Computed values

Ca$_{2}$Ru$_{2}$O$_{7}$ (space group Ima2, #46), 99Ru nuclear gamma resonance (NGR) spectrum / r²SCAN / site-averaged isomer shift δ$_{IS}$ (rel. to Ru metal) 0.08 mm/s
ScZr$_{4}$Ru$_{5}$ (space group P4/mmm, #123), 99Ru nuclear gamma resonance (NGR) spectrum / r²SCAN / site-averaged isomer shift δ$_{IS}$ (rel. to Ru metal) -0.06 mm/s